Calculated properties

| crystal | space group | system | theory | remark | result |
|---|---|---|---|---|---|
| Mg,Mo co-doped antipolar orthorhombic Pbca ZrO2 with 3.12% Mg and 3.12% Mo on the cation sites | - | no applied stress, one SQS realization with cell contents Zr30MgMoO64 | DFT (r2SCAN) | not checked against measurements | energy relative to the polar orthorhombic Pca2_1 phase -8.4 meV per formula unit |
| the reaction H2* → 2 H* on Si-terminated tetragonal WSi2(112) precovered with 9.6 H per nm² | - | 1.24 nm² cell | optB88-vdW//rev-vdW-DF2 | not checked against measurements; the layer rearranges into a higher form than its reference, and a lower one may exist | ΔrE for separately adsorbed species 0.14 eV |
| indium gallium oxide (amorphous, 1 In per 2 Ga) | - | In atom (with a share of the trapped electrons; neighbours O at 2.06, 2.12, 2.36 and 2.36 Å; nearest metal Ga at 2.60 Å; 3.05 Å from the defect) at interstitial H (charge -1; as a hydroxyl; nearest metals Ga at 2.5 Å, Ga at 2.6 Å, In at 2.8 Å, In at 3.0 Å and In at 3.1 Å) | r2SCAN ΔSCF | not checked against measurements; a learned potential made the glass; metals trap two of the electrons, and in HSE06 such forms are almost never as stable as charge +1; includes a lasting rearrangement of the glass; without the cell's charged background, about 0.2 eV higher per unit of positive charge | ΔBE(In 3d) relative to the In mean in the defect-free film -0.27 eV |
| m-hafnium dioxide | - | Ta_i defect, global-minimum configuration found for each charge state | DFT (r2SCAN) | not checked against measurements | V_rel (q = +1, EF = VBM) 14.6 Å3; V_rel (q = +1, EF = CBM) 15.5 Å3; formation energy shift per percent of tensile biaxial (001) strain, q = +1, at EF = EV -193 meV/%; strain derivative of the defect formation energy under uniaxial tension along [100], charge state +1, Fermi level at the VBM -58 meV/% |
| SiCl3F* on TiSi2(131) (C54 phase, Si/Ti termination, cell with a < b < c) | - | - | detailed balance with unit sticking on optB88-vdW//rev-vdW-DF2 | the same calculation in rev-vdW-DF2 missed its lab check on binding energies | common logarithm of the desorption rate coefficient k_des in s⁻¹ at 200 °C 8.0; common logarithm of the desorption rate coefficient k_des in s⁻¹ at 300 °C 9.4; common logarithm of the desorption rate coefficient k_des in s⁻¹ at 400 °C 10.3 |
| diffusion of the interstitial B along the Σ5 (310)[001] symmetric tilt grain boundary in θ-CuAl2 | - | - | DFT (r2SCAN) | not checked against measurements; some host atoms leave their sites in the lowest form | diffusion barrier along [001] 0.61 eV |
| polar orthorhombic (Pca21) ZrO2 with La on 12.5% of the cation sites and compensating vacancies on 3.12% of the O sites | - | clamped to the polar phase's (001) plane at +2% biaxial strain, in its own lowest orientation, one quasi-random Zr28La4O62 cell | r2SCAN+rVV10 | not checked against measurements; the best-oriented polar phase is strongly distorted | smallest pseudocubic lattice constant 5.091 angstrom; intermediate pseudocubic lattice parameter 5.243 angstrom; longest pseudocubic lattice parameter 5.380 angstrom |
| Ru(EtCp)2 adsorbed on Al-terminated RuAl(100) precovered with 22.3 Ru per nm² | - | A = 1.61 nm² | rev-vdW-DF2 | an adsorbate's ring lies on the surface, and has nearly left its metal; it may split as it lands; the search may have missed a lower arrangement of the layer | shortest Ru(adsorbate)–Ru(surface) bond length 2.47 angstrom; shortest adsorbate-to-substrate C–Ru bond distance 2.10 angstrom; shortest adsorbate-to-substrate H–Ru bond distance 1.91 angstrom; d_max(C-C) within the adsorbate 1.53 angstrom; C–H bond distance in the adsorbate 1.19 angstrom; maximum Ru-C bond length within the adsorbate 2.11 angstrom |
| Ir(hfac)* + O* → Ir(CF3C(O)CC(CF3)O)* + OH* over Ir(100), hfac being hexafluoroacetylacetonate | - | hfac: hexafluoroacetylacetonate | rev-vdW-DF2 | - | TS C···H distance (bond cleavage) 1.52 angstrom; r(H···O) of the newly forming bond in the transition structure 1.13 angstrom; rigid-slab imaginary frequency at the first-order saddle point, given as a positive number 939 cm-1; net charge on the adsorbate at the saddle point (Bader partitioning) -1.33 e; ZPVE correction to the forward barrier height -0.16 eV |
| Ga2O3 (amorphous) | - | 13 O atoms (those within 4 Å of the defect) at interstitial H (charge -1; as H on metal; nearest metals Ga at 1.5 Å, Ga at 2.5 Å, Ga at 2.8 Å, Ga at 3.2 Å and Ga at 3.4 Å) | DFT (r2SCAN) | not checked against measurements; a learned potential made the glass; usually not the lowest form at this charge; without the cell's charged background, about 0.2 eV higher per unit of positive charge | mean initial-state O 1s core-level shift (CLS) in binding energy vs. the same atoms without the defect -0.40 eV |
| amorphous In-Ga-Zn oxide (In:Ga:Zn = 1:3:6) | - | O atom (neighbours Ga at 1.82 Å (which has 4 O), Zn at 1.92 Å (4 O), In at 2.15 Å (5 O); 2.73 Å from the defect) at an O vacancy with one H 2.3 Å away (charge -1; as H on metal; the missing O was bonded to 1 Ga and 3 Zn; the metals nearest to the vacant site are Ga at 1.5 Å, Zn at 1.7 Å, Zn at 1.7 Å, Zn at 2.6 Å and In at 3.4 Å) | HSE06 ΔSCF on r2SCAN geometries | not checked against measurements; a learned potential made the glass; metals trap two of the electrons, and in HSE06 such forms are almost never as stable as charge +1; without the cell's charged background, about 0.2 eV higher per unit of positive charge | ΔBE(O 1s) relative to the O mean in the defect-free film -0.37 eV |
| rutile germanium oxide | - | Cu_Ge defect, charge -2, spin 1/2, about C2h symmetry, nucleus: O with 3 Ge at 1.87 to 1.90 Å, 4.44 Å from the atom with the most spin, mean of 4 alike | hybrid DFT (HSE06) | - | ¹⁷O principal hyperfine coupling constant (smallest in magnitude) -0.85 MHz; intermediate-magnitude principal value of the ¹⁷O hyperfine tensor -0.89 MHz; ¹⁷O HFC principal value Aii (greatest in magnitude) -2.41 MHz; A_iso^core(¹⁷O) 0.29 MHz |
| thermal ALD Ni from the aminoalkoxide Ni(dmap)2 with subsequent SiH(CH3)3 exposures on Ni(111) | - | doses: 10 Pa for 2 s then 100 Pa for 10 s, with 5 s purges, dmap: 1-dimethylamino-2-propoxide | a mean-field microkinetic model on optB88-vdW//rev-vdW-DF2 (worse than guessing on published processes) | this model missed its lab check; the model has no sink for the precursor's carbon, so any that stays limits growth; no growth of Ni, with solid SiO2 favoured; that may be false, as this functional puts deposition too far uphill | net Ni atom uptake per ALD cycle at 100 °C 0.00 atoms/nm² |
| cadmium(II) telluride | - | V_Te-V_Te associate, global-minimum configuration found for each charge state | DD-r2SCAN | not checked against measurements | lowest principal value of the elastic dipole tensor for q = +2, EF = E_VBM (positive = expansive) 4.4 eV; second-largest principal value of the elastic dipole tensor Pij at q = +2 with the Fermi level at the valence band edge (positive sign for expansion) 6.4 eV; maximum eigenvalue of the elastic dipole tensor Pij for q = +2 and EF = E_VBM (positive = expansive) 7.2 eV |
| 4H-carborundum | #186 | C_Si-F_C associate, 4H polytype, charge 0, spin 1/2, on the hexagonal site of Si and the quasi-cubic site of C, about Cs symmetry, nucleus: Si with 4 C at 1.89 to 1.93 Å, 3.02 Å from the atom with the most spin, mean of 2 alike | DD-PBE0 on HSE06 geometries | the isotropic part lacks core polarization | ²⁹Si isotropic hf coupling (Axx + Ayy + Azz)/3 -21.1 MHz; ²⁹Si dipolar hyperfine coupling T (A∥ = a_iso + 2T) -1.60 MHz |
| wolfram | #223 | A15 crystal, stretched in the [100] direction, cell otherwise free to relax | DFT (r2SCAN) | this method missed its lab check; in r2SCAN an instability sets in before the peak | tensile σ_ideal (first true-stress peak) 49.0 GPa; normalised ideal strength σid/E 0.085 |